silicon in place of an nickel atom in amorphous Ni₅₀Ta₅₀, mean over sites; RPBE on r2SCAN geometries (remark: not checked against measurements; a learned potential made the glass; only 2 sites gave a value; sites were chosen for an easy hop of the host's atom); vacancy binding energy, Eb, with a neighbouring Ni vacancy (positive if attractive): -0.04 eV; barrier to jump into a neighbouring Ni vacancy: 1.29 eV
beryllium in place of an nickel atom in amorphous Ni₆₀Nb₄₀, mean over sites; DFT (r2SCAN) (remark: not checked against measurements; a learned potential made the glass; some hops differ from the host atom's; only 2 sites gave a value; sites were chosen for an easy hop of the host's atom); vacancy binding energy, Eb, with a neighbouring Ni vacancy (positive if attractive): -0.17 eV